DFT results

compound  space group  theory  remark  ΔE_mix vs. I4/mmm V4N3 and I4/mmm Ta4N3 [meV/atom]
orthorhombic VTa3N3  Fmm2  BEEF-vdW  doubtful: it includes the strain energy of another functional's geometry  2.147
TaV3N3  C2/m  BEEF-vdW  doubtful: it includes the strain energy of another functional's geometry  19.67